compound	space group	system	theory	remark	work function [eV]
Ru	-	(111)-oriented slab, with a thickness of about 11 Å	r²SCAN	-	4.96
monoclinic NbVS4	#6	atomically thin sheet, 2L	PBE+D3(BJ)	-	5.97
NbSSe	-	P replacing Se (PSe) in a sheet, 8.33% P-doped	r2SCAN+rVV10	doubtful	6.07
Zr2SiGe	Pmn21	(100) surface, 11.5 Å film	r2SCAN+D3(BJ)	-	3.48
trigonal YLa	#156	(11-20) face, slab thickness = 7.4 Å	GGA-PBE	-	2.80
rhombohedral In2PSb	#166	(11-20) face, slab thickness = 6.0 Å	PBE+D4	-	4.18
LaC2	-	(001) film, about 13 Å thick	PBEsol+D3	-	4.08
trigonal ZrTe2	#164	atomically thin sheet, 2L	LDA	-	5.14